Ti substituting on the Co sublattice at the symmetric Σ9 (221)[11̄0] tilt grain boundary in C1 (fluorite) CoSi₂, 1.27 nm² per solute atom | DFT (r2SCAN) (remark: not checked against measurements; the fracture surfaces are metastable) | Rice-Wang change in work of separation per solute atom, solute at its most stable site on either fracture surface (negative if embrittling): 0.41 eV | ΔW_sep (solute at its lowest-energy fracture-surface site): 0.05 J/m² | free-surface segregation energy from its most stable form, off the lattice sites beside an empty Co site, in bulk CoSi2 (negative if bound) (solute at its most stable site on either fracture surface): -1.63 eV
gas-phase ligand-exchange reaction BBr₃ + SiCl(CH₃)₃ → BBr₂Cl + SiBr(CH₃)₃ | PBE0-D3(BJ)//ωB97X-D3(BJ) (remark: not checked against measurements) | Δ_rH(298 K): -8.2 kJ mol⁻¹
amorphous gallium zinc oxide with an atomic Ga:Zn ratio of 5:1, Ga atom (bonded to 5 O at 1.87 to 2.18 Å), defect-free quenched configuration #5 | r2SCAN with semicore states (remark: such values missed their lab check; a learned potential made the glass) | nuclear quadrupole coupling constant C_Q of ⁷¹Ga: -21.5 MHz
free-standing (101)-oriented anatase TiO₂ film (I41/amd, 6 cation layers thick), unpassivated slab, 2×1 in-plane supercell, 1 Hf in place of Ti per 39 Å², dopants mid-slab | r2SCAN on r2SCAN+rVV10 geometries (remark: not checked against measurements) | solution energy (taking up monoclinic HfO2 and giving off rutile TiO2): 0.510 eV per Hf | magnitude of the dopant-induced change in the vacuum potential step across the slab: 0.08 eV
amorphous indium gallium zinc oxide with an atomic ratio of In:Ga:Zn = 2:3:1, mean spectrum of 64 random O atoms, defects: none, broadening: 1 eV, energy calibration: ZnO peak (expt.) | r2SCAN with a full core hole (remark: not checked against measurements; a learned potential made the glass) | height of the only peak in the O K-edge absorption cross-section: 0.94 Mb
amorphous In-Zn oxide (In:Zn = 1:2), Zn atom (bonded to 4 O at 1.95 to 1.99 Å) (the lower in coupling of 2 such), defect-free, quenched sample 7 | LAK on r2SCAN geometries (remark: such values missed their lab check; a learned potential made the glass) | ⁶⁷Zn C_Q: -10.4 MHz
monoclinic hafnium(IV) oxide, C_O-Ca_Hf pair, charge -1, spin 1/2, on the O site with 3 Hf at a mean 2.08 Å, about C1 symmetry, nucleus: O with 3 Hf at 2.04 to 2.14 Å, 2.72 Å from the atom with the most spin | DD-PBE0 on HSE06 geometries (remark: the sign means little, as η is near 1) | ¹⁷O NQCC: -0.71 MHz
Y-Mo co-doped m-HfO₂ (P21/c), 12.5 cat% Y and 6.25 cat% Mo, stress-free, Hf₂₆Y₄Mo₂O₆₄ SQS supercell, one configuration | hybrid DFT (HSE06) (remark: not checked against measurements) | pseudocubic short-axis length: 5.157 angstrom | intermediate pseudocubic lattice constant: 5.192 angstrom | longest cell edge in the pseudocubic setting: 5.339 angstrom
amorphous In-Ga oxide (In:Ga = 1:2), Ga atom (bonded to 5 O; 3.33 Å from the defect) at interstitial H (charge +1; as a hydroxyl; nearest metals Ga at 2.4 Å, Ga at 2.5 Å, In at 3.0 Å, Ga at 3.2 Å and Ga at 3.3 Å) | DFT (r2SCAN) (remark: such values missed their lab check; a learned potential made the glass; includes a lasting rearrangement of the glass) | nuclear quadrupole coupling constant C_Q of ⁷¹Ga: 16.8 MHz | electric field gradient asymmetry parameter: 0.57
monoclinic gallium sesquioxide, Zn_Ga-Liᵢ pair, charge +2, spin 1, on the Ga site with 4 O at a mean 1.84 Å, about Cs symmetry, nucleus: Ga with 4 O at 1.82 to 1.86 Å, 3.25 Å from the atom with the most spin, mean of 2 alike | DD-PBE0 on HSE06 geometries | ⁶⁹Ga quadrupole coupling constant: 18.3 MHz | integrated spin magnetization in the atom's Voronoi volume: -0.002 electrons
cubic boron nitride, point defect Cr_B, net magnetization 2 μB (q = +1), 3 μB (q = 0) | HISS (remark: such values missed their lab check) | vertical transition energy for radiative electron capture, initial charge state +1: 2.99 eV | vertical electron photoionization energy of the defect in charge state 0: 4.42 eV | photon energy of vertical emission on hole capture at charge 0, if radiative: 2.24 eV | vertical excitation energy from the VBM to the defect level, initial charge state +1: 3.66 eV
Cu (Fm-3m), cleavage through a sheet of Cd on Cu sites in the (100) plane, 3.92 Cd per nm² or 1 per 4 primitive cells of the plane, neutral cell, cut between atomic planes 1.79 Å apart | RPBE on rescaled r2SCAN geometries (remark: not checked against measurements) | rigid ΔW_sep per Cd atom (doped minus pure crystal): -0.61 eV | σ_max of the rigid traction–separation curve (estimated at the r²SCAN peak position): 15.7 GPa | estimated change in peak cohesive stress (σ_max − σ_max,pure)/σ_max,pure at the r2SCAN peak-traction opening: -13.7 %